Calculated properties

Nitrogen on the tellurium site (N_Te) in rhombohedral bismuth telluride (R-3m) (6c site, nearest neighbors 3 Bi + 2 Te, mean bond length 3.36 Å, elemental reservoirs with Δμ = 0) was studied in rev-vdW-DF2 with HSE06 band edges (remark: not checked against measurements), where its formation energy with the Fermi level at midgap equals 2.55 eV and its preferred defect charge q with the electron chemical potential at mid-gap equals -1 e.